Simulation summary

## rutile MgF₂ (No. 136), Ni interstitial
HSE06 results
d_min(Ni–F), q = +2: 1.90 angstrom
d_min(Ni–F), q = +1: 1.92 angstrom
d_min(Ni–F), q = 0: 1.83 angstrom
d_min(Ni–F), q = -1: 2.17 angstrom